Calculated properties

## InGaZnO4 in P2/m, Cr on Ga's site, Ga and Zn ordered in rows, charge 0, spin 3/2, about Cs symmetry, nucleus: In with 6 O at 2.15 to 2.21 Å, 3.63 Å from the atom with the most spin, mean of 2 alike
DD-PBE0 on HSE06 geometries results
N↑ − N↓ in the atom's Voronoi cell: 0.002 electrons